monoclinic hafnium(IV) oxide (space group P21/c, no. 14), tin–tantalum defect pair (Sn(Hf)–Ta(Hf)), net spin 0 μB at charge +1 and 1 μB at charge 0, in a metastable form at charge 0
functional: DD-r2SCAN
remark: one charge is never the lowest (negative U); the host also self-traps holes; such values missed their lab check
vertical emission energy if radiative (hole capture at charge 0): 4.08 eV
vertical photoionization energy (hole release from charge +1): 5.94 eV

Ga dangling bond (backed by three N) with Si in place of the Ga near the interface of SiO2 on GaN(1-100), 0.6 Å into the GaN from interface 1
functional: TASK
remark: one site in one model; the same calculation in HSE06 missed its lab check
transition level above valence band of GaN (+2/+1): 1.19 eV
transition level above valence band of GaN (+1/0): 2.68 eV

transfer of the cyclic CCHCHCHCH ligand from adsorbed Mo(cyclo[CCHCHCHCH])(CO)2(NO) to the Mo(110) surface, giving Mo(CO)2(NO)* and cyclo[CCHCHCHCH]*
functional: harmonic transition-state theory on r2SCAN+rVV10//rev-vdW-DF2
remark: the same calculation in rev-vdW-DF2 missed its lab check on barriers; a ligand is bound by another atom than usual; an adsorbate's ring lies on the surface, and has nearly left its metal; the barrier may be far too high, as the path may not begin at the reactant's lowest pose
log10 of the forward rate constant in s⁻¹ (200 °C): -2.1
log10 of the forward rate constant in s⁻¹ (300 °C): 0.5
log10 of the forward rate constant in s⁻¹ (400 °C): 2.4

BN (space group F-43m), Fe on B's site at the intrinsic stacking fault on (111), charge 0
functional: PBEsol on r2SCAN geometries
remark: not checked against measurements; the reference site may not be converged; the guest's magnetic state differs between sites; this method finds another magnetic state
segregation energy (on the site nearest the fault plane, negative if bound): -0.452 eV
segregation energy (on the site near the fault that is lowest in r2SCAN, but not in this method, negative if bound): -0.130 eV

HfO2 (polar orthorhombic, No. 29) doped with La and Nb on 6.25% and 6.25% of the cation sites respectively, (001) film at 0% biaxial strain, one quasi-random Hf28La2Nb2O64 cell, uniform polarization reversal through the tetragonal structure
functional: r2SCAN+rVV10
mean travel of the anions relative to the cations: 0.558 Å
effective charge of an anion over its travel: -1.96 e

Re single atom + V_Se(top) + V_Se(bottom), nearest pair, in free-standing 1T-HfSe2 monolayer
functional: rev-vdW-DF2 on r2SCAN+rVV10 geometries
remark: not checked against measurements; the empty opening is metastable; leaving the opening costs more
barrier to pass through the sheet from where it lands: 0.94 eV

bond-breaking step SiFN(CH3)2* → N(CH3)2* + SiF* on the Mo/Si-terminated (110) slab of tetragonal MoSi2
functional: harmonic transition-state theory on optB88-vdW//rev-vdW-DF2
remark: the same calculation in rev-vdW-DF2 missed its lab check on barriers
log10 of the forward rate constant in s⁻¹ (200 °C): 4.6
log10 of the forward rate constant in s⁻¹ (300 °C): 6.2
log10 of the forward rate constant in s⁻¹ (400 °C): 7.3
log10 of the backward rate constant in s⁻¹ (300 °C, per site at unit coverages): 7.8

polar Pca2₁ ZrO2 containing Nd on 6.25% of cation sites together with compensating O-site vacancies on 1.56% of O sites, (111) film at -2% biaxial strain, one quasi-random Zr30Nd2O63 cell, single domain, axis 1 the long one and 3 along the polarization as counted from fluorite
functional: DFT (PBEsol)
remark: not checked against measurements
elastic constant C44: 72 GPa
elastic constant C55: 67 GPa
elastic constant C66: 101 GPa

CH2C(O)CHC(CH)O* + O* -> CH2C(O)CHC(C)O* + OH* on Rh (100)
functional: optB88-vdW//rev-vdW-DF2
remark: the same calculation in rev-vdW-DF2 missed its lab check
activation barrier from the separately adsorbed reactants: 1.10 eV

bare Pt(111) slab, W atom (in F5W; bonded to 5 F, and to Pt of the surface) of the adsorbed product of the step WF6 → WF5* + F*, coverage 0.94 per nm²
functional: r2SCAN ΔSCF on r2SCAN+rVV10 geometries
remark: its lab check passed, but had no case like this; the program warned about the relaxation's electronic state; its calibration, in a metal, may not carry over; the product may have lower forms; less sure for a transition metal in a compound
core-level W 4f7/2 binding energy (from the Fermi level, calibrated to one measured line): 34.71 eV

rutile titanium(IV) oxide, aluminum–hydrogen defect pair (Al(Ti)–H(i)), charge -1, spin 1/2, about C1 symmetry, nucleus: O with 3 Ti at 1.87 to 2.03 Å, 2.03 Å from the atom with the most spin, the higher in isotropic coupling's size of 2 such
functional: r2SCAN on HSE06 geometries
remark: in a test radical the isotropic part was over 25% off the all-electron value
isotropic ¹⁷O hyperfine coupling a: 3.60 MHz
axial ¹⁷O hyperfine coupling b (A∥ = a + 2b): -1.88 MHz

(101)-oriented alpha-cristobalite SiO2 with 4.9 Q3 Si-OH surface sites per nm², band of the O-H stretch of weakly hydrogen-bonded OH bonded to Si (the higher in wavenumber of 2 such; 2 modes per cell) at the reacting site before the step O-H* + HfCp(NMe2)3 → O-Hf(C5H5)(NMe2)2* + HNMe2, 1.6 nm² cell
functional: DFT (PBEsol)
mean length of the stretching bonds: 0.979 Å

N diffusion along the coincidence interface of Mo(001) with TiN(001), matched at 8:9 surface cells, rotated by 45°, TiN strained by -0.7% and -0.7%
functional: RPBE
remark: the same calculation in r2SCAN missed its lab check; an idealized interface
segregation energy from its most stable site in bulk Mo (negative if bound): -1.81 eV

gaseous ZrH2, name: zirconium dihydride
functional: r2SCAN-D4//ωB97X-D3(BJ)
adiabatic electron affinity: 0.63 eV

substitutional F on the S site in a freestanding puckered GeS monolayer
functional: HSE06 hybrid DFT
remark: such values missed their lab check
transition level above valence band (+1/0): 1.09 eV
transition level below conduction band (+1/0): 1.37 eV
transition level relative to the vacuum level (+1/0): -4.51 eV

aqueous-phase hydrolysis of the In-O linkage by H3O⁺ in the In(OH)F(H2O)-OIn(OH)2(H2O) cluster representing In2O3, 3 further explicit waters, etchant at 1 mol/L, hydrolysis
functional: PBE0-D3(BJ)/SMD//B3LYP-D4
remark: this method missed its lab check; the change with temperature is unreliable; the metal has fewer neighbors than in many solids, so may react far more easily than its film; the metal may hold too few waters; ωB97M-V's barriers on metals are below measured ones; forms with a further bridge, which can be much lower, were left out
log10 of the Eyring rate per bond in s⁻¹ (80 °C, 1 mol/L of etchant): 7.6
log10 of the Eyring rate per bond in s⁻¹ (160 °C, 1 mol/L of etchant): 8.5

monolayer Al2S2Se in the α-In2Se3 structure with atomic sequence S–Al–Se–Al–S from bottom to top, uniform polarization reversal at fixed lattice, starting with the fourfold metal below and sixfold above, s is the path length over all atoms
functional: r2SCAN+rVV10
remark: not checked against measurements
height of the middle anion above the metals' mean at s = 0.28 Å: 0.33 Å
height of the middle anion above the metals' mean at s = 0.56 Å: 0.31 Å
height of the middle anion above the metals' mean at s = 0.86 Å: 0.27 Å
height of the middle anion above the metals' mean at s = 1.15 Å: 0.23 Å
height of the middle anion above the metals' mean at s = 1.42 Å: 0.18 Å
height of the middle anion above the metals' mean at s = 1.76 Å: 0.11 Å

IrCp(CO)2 adsorbed on Ir(211) precovered with 1.6 (Cp) per nm², 1.82 nm² cell
functional: optB88-vdW//rev-vdW-DF2
remark: the same calculation in rev-vdW-DF2 missed its lab check on clean surfaces; an adsorbate's ring lies on the surface, and has nearly left its metal; a pose with a barely broken bond is lower; an adsorbed state may be short-lived; it may split as it lands
change in adsorption energy from the clean surface (positive if weaker): 0.12 eV

AlN(0001) with 75% NH2 and 25% NH3 on the top-layer Al sites, surface N atom (bonded to 2 H, and to C of the adsorbate; accepting an H bond from N, donating an H bond to N; 1.8 Å above the adsorbate-free surface's top heavy atom) beside reacted CO2 (turned into CH2NO2 (with NH2 from the slab, on Al)), coverage 1.00 per nm²
functional: PBEsol ΔSCF on r2SCAN+rVV10 geometries
remark: its lab check passed, but had no case like this; the slab has an unscreened polarization field; the slab's own field lowers the top's lines by roughly 0.55 eV against the substrate's; other products may be lower
core-level N 1s binding energy (from the vacuum level of the adsorbate-free surface, calibrated to one measured line): 403.61 eV
core-level N 1s binding-energy shift (relative to the substrate's own line): 2.77 eV

vanadium aluminium carbide (space group P63/mmc, no. 194), vacancy-mediated silver diffusion, on Al's site, paired with a vacancy of Al
functional: r2SCAN meta-GGA
magnetic moment of Ag (at the transition state): 0 μB
relaxation volume (at the transition state): 4.8 Å³
shortest Ag-Al distance (at the transition state): 2.68 Å
shortest Ag-V distance (at the transition state): 2.78 Å

reaction Pt(CH2CHCH2)2* → Pt(CH2CHCH2)* + CH2CHCH2* on Si-terminated PtSi(011) (axes b < a < c) precovered with 5.7 Cl per nm², 1.58 nm² cell
functional: rev-vdW-DF2
remark: the saddle is mainly another motion than the bond's breaking
Pt-C distance in the transition state (breaking bond): 3.43 Å
magnitude of the transition state's imaginary frequency (rigid slab): 63 cm-1
net Bader charge on the adsorbate in the transition state: -1.41 e
zero-point correction to the forward barrier: -0.05 eV

reaction Hf(CH3)(Cp)* → Hf(Cp)* + CH3* on Hf/N-terminated HfN(100)
functional: optB88-vdW//rev-vdW-DF2
remark: the same calculation in rev-vdW-DF2 missed its lab check
activation barrier from the adsorbed reactant: 1.21 eV

diamond (carbon), iridium at a substitutional site (Ir(C)), net spin 1 μB at charge 0 and 0 μB at charge -1
functional: HSE06 hybrid DFT
mass-weighted displacement ΔQ between the charge states (0/-1): 1.75 amu^½ Å
largest displacement of an atom between the charge states (0/-1): 0.12 Å

initially clean InP(110) after adsorption of 2.7 I atoms per nm², reaction HI(g) → I(surface) + 1/2 H2(g), 1.47 nm² cell
functional: RPBE//r2SCAN+rVV10
remark: r2SCAN+rVV10 missed its lab check on metals; a rebuilt layer, which a real surface needn't reach
mean reaction energy (from zero up to this coverage): -0.89 eV

amorphous In-Ga oxide (In:Ga = 1:1), In atom (bonded to 6 O at 2.06 to 2.42 Å), defect-free, quenched sample 5
functional: HSE06 on r2SCAN geometries
remark: such values missed their lab check, which had only other elements; a learned potential made the glass
quadrupole coupling C_Q of ¹¹⁵In: -103 MHz

oxygen vacancy near the interface between Al2O3 and In-terminated InP(001), 3.5 Å into the amorphous Al2O3 from interface 1, the upper cation-terminated (001) face of InP against Al2O3, at a site bonded to 3 Al
functional: r2SCAN meta-GGA
remark: one site in one model; includes a wider rearrangement of the stack; a lower structure may be missing; the same calculation in HSE06 missed its lab check
effective correlation energy U (charge +1): -1.56 eV

reaction H2* + O* → OH* + H* on Si-terminated Mo3Si(110) precovered with 14.8 O per nm², 1.35 nm² cell
functional: r2SCAN+rVV10//rev-vdW-DF2
remark: the same calculation in rev-vdW-DF2 missed its lab check on clean surfaces' barriers; the surface itself rearranges; the layer rearranges into a higher form than its reference, and a lower one may exist; the layer has a lower arrangement that the search missed
reverse activation barrier from the separately adsorbed products: 2.72 eV

ScAl7N8 (space group Cm, no. 8), strontium-on-aluminum substitution (Sr(Al)), an ordered alloy, on the 2a site with 4 N neighbours at a mean 1.91 Å
functional: HSE06 hybrid DFT
remark: the host's gap may be too narrow; not checked against measurements
transition level above valence band (0/-1): 1.29 eV
transition level below conduction band (0/-1): 4.06 eV

theta-aluminum(III) oxide, interstitial hydrogen atom (H(i)), net spin 0 μB at charge +1 and 1 μB at charge 0
functional: DD-r2SCAN + one-dimensional multiphonon theory with HSE06 coupling
remark: one charge is never the lowest (negative U); from an extrapolated curve; other routes probably dominate; near or past the s-wave limit, so it only shows fast capture; such values missed their lab check badly, and real capture can be far faster
direct multiphonon capture cross-section at 300 K (electron capture at charge +1): 4.7e-13 cm²

In-Ga-Zn oxide (amorphous, 1:2:1 metal atomic ratio), Ga atom (neighbours O at 1.87, 1.87, 1.89, 2.01 and 2.16 Å; nearest metal Zn at 2.83 Å; 2.48 Å from the defect) at an O vacancy (charge +2; the missing O was bonded to 2 Ga and 1 Zn; nearest metals Ga at 2.5 Å, Zn at 2.7 Å, Ga at 2.7 Å, Ga at 2.9 Å and Ga at 3.1 Å)
functional: r2SCAN meta-GGA
remark: such values missed their lab check; a learned potential made the glass
quadrupole coupling C_Q of ⁷¹Ga: 31.9 MHz
field-gradient asymmetry η: 0.69

4H-SiC (space group P63mc), Si on C's site next to interstitial O, on the hexagonal site of C, net spin 1 μB at charge -1 and 0 μB at charge -2
functional: DD-r2SCAN
remark: one charge is never the lowest (negative U); such values missed their lab check
vertical emission energy if radiative (electron capture at charge -1): 0.23 eV
vertical photoionization energy (electron release from charge -2): 1.78 eV
vertical emission energy if radiative (hole capture at charge -2): 1.73 eV
vertical photoionization energy (hole release from charge -1): 3.28 eV

clean Si(100)-p(2×2) surface with asymmetric dimers, N atom (in C8H21N2Si; bonded to H, C and Si) of reacted SiH2(NHtBu)2 (split into C8H21N2Si (on Si) and H (on Si)), coverage 0.42 per nm²
functional: PBEsol ΔSCF on r2SCAN+rVV10 geometries
remark: its lab check passed, but had no case like this; other products may be lower
core-level N 1s binding energy (from the vacuum level of the adsorbate-free surface, calibrated to one measured line): 403.86 eV